Simulation summary

Compound & Space group & Method & Remark & Result & experimental value \\
\hline
Cu2ZnTiS4 & I-42m & HSE06 & - & clamped-ion dielectric permittivity ε(∞) 7.84; RI 2.80; birefringence 0.139; normal-incidence reflectivity from ε$_∞$ 0.224; α$_e$ 25.0 Å³ per formula unit & - \\
SrZrN$_2$ & P4/nmm, #129 & HSE06 & - & clamped-ion dielectric permittivity ε(∞) 5.81; RI 2.41; birefringence 0.053; normal-incidence reflectivity from ε$_∞$ 0.171; α$_e$ 10.0 Å³ per formula unit & - \\
Ba2SiSe2S2 & P21/m & HSE06 & - & clamped-ion dielectric permittivity ε(∞) 4.72; RI 2.17; birefringence 0.047; normal-incidence reflectivity from ε$_∞$ 0.136; α$_e$ 26.2 Å³ per formula unit & - \\
Sr$_2$LaCu$_2$GaO$_7$ & Ima2, #46 & HSE06 & - & clamped-ion dielectric permittivity ε(∞) 4.22; RI 2.05; birefringence 0.150; normal-incidence reflectivity from ε$_∞$ 0.119; α$_e$ 21.7 Å³ per formula unit & - \\
YCoB$_5$O$_{10}$ & P2$_1$/c, #14 & HSE06 & - & clamped-ion dielectric permittivity ε(∞) 3.13; RI 1.77; birefringence 0.043; normal-incidence reflectivity from ε$_∞$ 0.077; α$_e$ 15.0 Å³ per formula unit & - \\
CaTi$_2$WO$_8$ & C2/m, #12 & HSE06 & - & clamped-ion dielectric permittivity ε(∞) 4.96; RI 2.23; birefringence 0.195; normal-incidence reflectivity from ε$_∞$ 0.145; α$_e$ 19.6 Å³ per formula unit & - \\
BiMnGeO$_5$ & C2/c, #15 & r²SCAN+U and HSE06 & has imaginary modes & clamped-ion dielectric permittivity ε(∞) 4.79; RI 2.19; birefringence 0.096; normal-incidence reflectivity from ε$_∞$ 0.139; α$_e$ 13.4 Å³ per formula unit; highest polar longitudinal optical phonon frequency 827 cm-1 & - \\
AgFeF$_5$ & C2/c, #15 & HSE06 & - & clamped-ion dielectric permittivity ε(∞) 2.95; RI 1.72; birefringence 0.342; normal-incidence reflectivity from ε$_∞$ 0.070; α$_e$ 9.32 Å³ per formula unit & - \\
scandium(III) sulfide (Sc$_2$S$_3$) & R$\bar{3}$, #148 & r2SCAN & - & clamped-ion dielectric permittivity ε(∞) 6.95; ε$_{ionic}$ 11.8; RI 2.64; birefringence 0.122; normal-incidence reflectivity from ε$_∞$ 0.203; α$_e$ 17.3 Å³ per formula unit & - \\
Zn$_2$FeRh$_3$O$_8$ & R$\bar{3}$m, #166 & r²SCAN+U and HSE06 & - & clamped-ion dielectric permittivity ε(∞) 5.47; ε$_{ionic}$ 6.39; RI 2.34; birefringence 0.070; normal-incidence reflectivity from ε$_∞$ 0.161; α$_e$ 21.9 Å³ per formula unit & - \\
β-indium iodate & - & HSE06 & - & clamped-ion dielectric permittivity ε(∞) 3.72; RI 1.93; birefringence 0.112; normal-incidence reflectivity from ε$_∞$ 0.101; α$_e$ 21.8 Å³ per formula unit & - \\
potassium hexafluoromolybdate(III) (K$_3$MoF$_6$) & Fm$\bar{3}$m, #225 & HSE06 & - & clamped-ion dielectric permittivity ε(∞) 1.98; RI 1.41; birefringence 0.000; normal-incidence reflectivity from ε$_∞$ 0.029; α$_e$ 10.8 Å³ per formula unit & - \\
Sr$_3$CaTe$_4$ & Cmmm, #65 & HSE06 & - & clamped-ion dielectric permittivity ε(∞) 5.40; RI 2.32; birefringence 0.001; normal-incidence reflectivity from ε$_∞$ 0.159; α$_e$ 40.6 Å³ per formula unit & - \\
La$_3$VO$_6$ & Cmc2$_1$, #36 & r²SCAN+U and HSE06 & - & clamped-ion dielectric permittivity ε(∞) 4.04; ε$_{ionic}$ 15.8; RI 2.01; birefringence 0.038; normal-incidence reflectivity from ε$_∞$ 0.113; α$_e$ 19.2 Å³ per formula unit & - \\
CaBiCoO5 & P21/c & r²SCAN+U and HSE06 & - & clamped-ion dielectric permittivity ε(∞) 4.22; ε$_{ionic}$ 7.89; RI 2.05; birefringence 0.425; normal-incidence reflectivity from ε$_∞$ 0.119; α$_e$ 15.0 Å³ per formula unit & - \\
SrAg$_6$O$_4$ & Pnna, #52 & r2SCAN & - & clamped-ion dielectric permittivity ε(∞) 6.62; ε$_{ionic}$ 6.39; RI 2.57; birefringence 0.012; normal-incidence reflectivity from ε$_∞$ 0.194; α$_e$ 28.1 Å³ per formula unit & - \\
Ba$_2$Nb$_2$O$_7$ & C2/m, #12 & r2SCAN & - & clamped-ion dielectric permittivity ε(∞) 3.10; ε$_{ionic}$ 4.88; RI 1.76; birefringence 0.028; normal-incidence reflectivity from ε$_∞$ 0.076; α$_e$ 22.1 Å³ per formula unit & - \\
LaCuTa2O7Cl & P4/mmm & HSE06 & - & clamped-ion dielectric permittivity ε(∞) 4.28; RI 2.07; birefringence 0.049; normal-incidence reflectivity from ε$_∞$ 0.121; α$_e$ 21.9 Å³ per formula unit & - \\
ScF3 & R-3c & HSE06 & - & clamped-ion dielectric permittivity ε(∞) 2.04; RI 1.43; birefringence 0.002; normal-incidence reflectivity from ε$_∞$ 0.031; α$_e$ 3.92 Å³ per formula unit & ScF3 (Pm-3m): refractive index 1.401 (at 589 nm, only one index listed) \\
Fe(N2H5)2(SO4)2 & P-1 & HSE06 & - & clamped-ion dielectric permittivity ε(∞) 2.55; RI 1.60; birefringence 0.030; normal-incidence reflectivity from ε$_∞$ 0.053; α$_e$ 17.4 Å³ per formula unit & - \\
barium disulfide (BaS$_2$) & Immm, #71 & r²SCAN and r²SCAN+rVV10 & - & clamped-ion dielectric permittivity ε(∞) 4.40; ε$_{ionic}$ 5.13; RI 2.10; birefringence 0.283; normal-incidence reflectivity from ε$_∞$ 0.126; α$_e$ 11.4 Å³ per formula unit & - \\
AsS$_2$ & C2/m, #12 & r²SCAN and r²SCAN+rVV10 & has imaginary modes & clamped-ion dielectric permittivity ε(∞) 12.2; RI 3.49; birefringence 1.537; normal-incidence reflectivity from ε$_∞$ 0.308; α$_e$ 12.2 Å³ per formula unit; highest polar longitudinal optical phonon frequency 400 cm-1 & - \\
Ag$_2$BeSiTe$_4$ & I$\bar{4}$, #82 & r²SCAN and r²SCAN+rVV10 & - & clamped-ion dielectric permittivity ε(∞) 9.07; ε$_{ionic}$ 1.55; RI 3.01; birefringence 0.031; normal-incidence reflectivity from ε$_∞$ 0.251; α$_e$ 38.5 Å³ per formula unit & - \\
TlSn$_2$(PO$_4$)$_3$ & R$\bar{3}$c, #167 & r2SCAN & has imaginary modes & clamped-ion dielectric permittivity ε(∞) 2.93; RI 1.71; birefringence 0.042; normal-incidence reflectivity from ε$_∞$ 0.069; α$_e$ 23.5 Å³ per formula unit; highest polar longitudinal optical phonon frequency 1218 cm-1 & - \\
Na$_3$DyCl$_6$ & P2$_1$/c, #14 & HSE06 & - & clamped-ion dielectric permittivity ε(∞) 2.65; RI 1.63; birefringence 0.008; normal-incidence reflectivity from ε$_∞$ 0.057; α$_e$ 20.6 Å³ per formula unit & - \\
Ag$_2$SeF$_6$ & C2/m, #12 & HSE06 & - & clamped-ion dielectric permittivity ε(∞) 3.03; RI 1.74; birefringence 0.064; normal-incidence reflectivity from ε$_∞$ 0.073; α$_e$ 12.7 Å³ per formula unit & - \\
Y$_2$NiPtO$_6$ & P2$_1$/c, #14 & HSE06 & - & clamped-ion dielectric permittivity ε(∞) 5.07; RI 2.25; birefringence 0.069; normal-incidence reflectivity from ε$_∞$ 0.148; α$_e$ 15.7 Å³ per formula unit & - \\
GdTa$_3$O$_9$ & P2$_1$/m, #11 & HSE06 & - & clamped-ion dielectric permittivity ε(∞) 4.55; RI 2.13; birefringence 0.102; normal-incidence reflectivity from ε$_∞$ 0.131; α$_e$ 21.1 Å³ per formula unit & - \\
Sr$_2$SnVO$_6$ & P2$_1$/c, #14 & r²SCAN+U and HSE06 & - & clamped-ion dielectric permittivity ε(∞) 4.49; ε$_{ionic}$ 22.9; RI 2.12; birefringence 0.044; normal-incidence reflectivity from ε$_∞$ 0.129; α$_e$ 15.9 Å³ per formula unit & - \\
SnSbF$_5$ & Cc, #9 & r2SCAN & - & clamped-ion dielectric permittivity ε(∞) 3.05; ε$_{ionic}$ 20.9; RI 1.75; birefringence 0.124; normal-incidence reflectivity from ε$_∞$ 0.074; α$_e$ 11.5 Å³ per formula unit & - \\
RbFeF$_3$ & Cmmm, #65 & r²SCAN+U and HSE06 & - & clamped-ion dielectric permittivity ε(∞) 2.33; ε$_{ionic}$ 4.52; RI 1.53; birefringence 0.015; normal-incidence reflectivity from ε$_∞$ 0.044; α$_e$ 5.33 Å³ per formula unit & - \\
BaSr$_2$Cr$_2$O$_8$ & C2, #5 & r²SCAN+U and HSE06 & has imaginary modes & clamped-ion dielectric permittivity ε(∞) 3.72; RI 1.93; birefringence 0.014; normal-incidence reflectivity from ε$_∞$ 0.101; α$_e$ 21.1 Å³ per formula unit; highest polar longitudinal optical phonon frequency 934 cm-1 & - \\